Computed values

Q: What does RPBE ΔSCF on r²SCAN+rVV10 geometries give for a C atom (in C3H9Si; bonded to 3 H and Si, and to Re of the surface) of the adsorbed product of the step SiMe3(NMe2) → SiMe3* + NMe2* on bare Re(0001) (coverage 0.95 per nm²) (remark: its lab check passed, but had no case like this; the product may have lower forms)?
A: The C 1s core-level binding energy (CLBE, Fermi-level reference, aligned to one measured peak) is 283.74 eV.

Q: What does r²SCAN ΔSCF on r²SCAN+rVV10 geometries give for a C atom (bonded to 3 H and Al) of intact adsorbed AlMe2Cl on bare monoclinic ZrO2(-111) (coverage 0.75 per nm²) (remark: its lab check passed, but had no case like this)?
A: The E$_{B}$(C 1s) (adsorbate-free surface E$_{vac}$ = 0, calibrated to one experimental line) is 288.29 eV.

Q: What does PBEsol ΔSCF on r²SCAN+rVV10 geometries give for a C atom (in C4H12NSi; bonded to 3 H and N; C-N 1.46 Å) of reacted SiMe2(NMe2)2 (split into C4H12NSi (on Ta) and C2H6N (on Ta)) on bare θ-TaN(0001), ending in Ta (surface coverage 1.12 nm⁻²) (remark: its lab check passed, but had no case like this; the surface is metastable, as it has a lower form; other products may be lower)?
A: The C 1s core-level binding energy (CLBE, Fermi-level reference, aligned to one measured peak) is 285.65 eV.

Q: What does PBEsol ΔSCF on r²SCAN+rVV10 geometries give for a C atom (in C2CoO2; bonded to O and Co; one of 2 alike) of the adsorbed product of the step O-H* + CoCp(CO)2 → O-Co(CO)2* + CpH on hydroxylated α-Al2O3(0001), with 15.3 bridging OH per nm² (coverage 0.73 per nm²) (remark: its lab check passed, but had no case like this; the product may have lower forms; less sure, as electrons probably drifted into a level that the hole pulls down)?
A: The E$_{B}$(C 1s) (adsorbate-free surface E$_{vac}$ = 0, calibrated to one experimental line) is 291.29 eV.

Q: What does PBEsol ΔSCF on r²SCAN+rVV10 geometries give for a C atom (bonded to 2 H and 2 C; one of 2 alike) of intact adsorbed tricarbonyl(1,3-cyclohexadiene)ruthenium on p(2×1)-O/Mo(110) (0.5 ML, threefold hollow) (surface coverage 0.89 nm⁻²) (remark: its lab check passed, but had no case like this; a bond of the surface opens; the hole is probably overscreened in this small cell; a charge-transfer final state, so the main line may lie higher)?
A: The C 1s core-level binding energy (CLBE, Fermi-level reference, aligned to one measured peak) is 285.19 eV.

Task: estimate the RPBE ΔSCF on r²SCAN+rVV10 geometries result for a C atom (in C2H6Ga; bonded to 3 H and Ga; one of 2 alike) of the adsorbed product of the step GaMe3 → GaMe2* + Me* on TiN(100) (clean surface) (surface coverage 0.86 nm⁻²) (remark: its lab check passed, but had no case like this; the program warned about the relaxation's electronic state; the product may have lower forms).
Answer: C 1s core-level binding energy (CLBE, Fermi-level reference, aligned to one measured peak) 284.06 eV

Q: What does RPBE ΔSCF on r²SCAN+rVV10 geometries give for a C atom (bonded to 3 H and C) of intact adsorbed BuNH2 on bare W(110) slab (surface coverage 0.88 nm⁻²) (remark: its lab check passed, but had no case like this; the hole is probably overscreened in this small cell)?
A: The C 1s core-level binding energy (CLBE, Fermi-level reference, aligned to one measured peak) is 284.89 eV.

Task: estimate the HSE06 ΔSCF on r²SCAN+rVV10 geometries result for a C atom (in C2H6N; bonded to 3 H and N; C-N 1.46 Å) of reacted SiH(NMe2)3 (split into C4H12N2Si (on Ga and O), H (on Ga) and C2H6N (on Ga)) on bare β-Ga$_{2}$O$_{3}$ (010) surface (surface coverage 0.73 nm⁻²) (remark: its lab check passed, but had no case like this; the surface is metastable, as it has a lower form; other products may be lower).
Answer: E$_{B}$(C 1s) (adsorbate-free surface E$_{vac}$ = 0, calibrated to one experimental line) 290.49 eV

Task: estimate the HSE06 ΔSCF on r²SCAN+rVV10 geometries result for a C atom (in C5HF6O2; bonded to O and 2 C; one of 2 alike) of reacted hexafluoroacetylacetone (enol) (split into C5HF6O2 (on Ti) and H (on O)) on bare r-TiO$_{2}$(110) (rutile phase) (surface coverage 0.87 nm⁻²) (remark: its lab check passed, but had no case like this; other products may be lower).
Answer: E$_{B}$(C 1s) (adsorbate-free surface E$_{vac}$ = 0, calibrated to one experimental line) 293.48 eV

Q: What does PBEsol ΔSCF on r²SCAN+rVV10 geometries give for a C atom (bonded to 3 H and C) of intact adsorbed HNEtMe on non-crystalline HfO$_{2}$ carrying 6.7 OH per nm² of surface (surface coverage 0.84 nm⁻²) (remark: its lab check passed, but had no case like this; one small patch, and a learned potential made the glass)?
A: The E$_{B}$(C 1s) (adsorbate-free surface E$_{vac}$ = 0, calibrated to one experimental line) is 289.66 eV.

Task: estimate the PBEsol ΔSCF on r²SCAN+rVV10 geometries result for a C atom (bonded to 3 H and N; one of 4 alike) of intact adsorbed Mo(NtBu)2(NMe2)2 on bare Ru(0001) slab (surface coverage 0.63 nm⁻²) (remark: its lab check passed, but had no case like this; partly dissociated, with a bond stretched by over 18%).
Answer: C 1s core-level binding energy (CLBE, Fermi-level reference, aligned to one measured peak) 285.10 eV

Task: estimate the r²SCAN ΔSCF on r²SCAN+rVV10 geometries result for a C atom (in C2H5S; bonded to 2 H, C and S) of reacted EtSH (split into C3H8S (with CH3 from the slab, with no bond to the surface) and H (on O)) on α-cristobalite SiO$_{2}$(101) surface with 4.9 OCH$_{3}$ groups per nm² (surface coverage 0.61 nm⁻²) (remark: its lab check passed, but had no case like this; other products may be lower).
Answer: E$_{B}$(C 1s) (adsorbate-free surface E$_{vac}$ = 0, calibrated to one experimental line) 290.37 eV

Q: What does RPBE ΔSCF on r²SCAN+rVV10 geometries give for a C atom (bonded to 3 H and N; one of 3 alike) of intact adsorbed NMe3 on bare Co(0001) (coverage 1.19 per nm²) (remark: its lab check passed, but had no case like this)?
A: The C 1s core-level binding energy (CLBE, Fermi-level reference, aligned to one measured peak) is 285.61 eV.

Task: estimate the PBEsol ΔSCF on r²SCAN+rVV10 geometries result for a surface C atom (bonded to 3 C, and to O of the adsorbate; 0.1 Å above the adsorbate-free surface's top heavy atom) beside reacted acetylacetone (enol) (split into C5H7O2 (on C) and H (on C)) on bare diamond(100), with symmetric dimers (2×1) (coverage 0.99 per nm²) (remark: other products may be lower).
Answer: E$_{B}$(C 1s) (adsorbate-free surface E$_{vac}$ = 0, calibrated to one experimental line) 291.88 eV and C 1s relative binding energy (substrate line set to zero) 0.82 eV

Q: What does PBEsol ΔSCF on r²SCAN+rVV10 geometries give for a C atom (bonded to O and Mo, and to 3 Ta of the surface; one of 4 alike) of intact adsorbed Mo(CO)6 on bare Ta(110) slab (surface coverage 0.81 nm⁻²) (remark: its lab check passed, but had no case like this)?
A: The C 1s core-level binding energy (CLBE, Fermi-level reference, aligned to one measured peak) is 284.51 eV.

Q: What does HSE06 ΔSCF on r²SCAN+rVV10 geometries give for a C atom (bonded to 3 F and C; one of 2 alike) of intact adsorbed hexafluoroacetylacetone (enol) on bare β-Si3N4(0001) (coverage 0.67 per nm²) (remark: its lab check passed, but had no case like this; the surface is metastable, as it has a lower form; at best metastable, as a reacted form is lower)?
A: The E$_{B}$(C 1s) (adsorbate-free surface E$_{vac}$ = 0, calibrated to one experimental line) is 297.83 eV.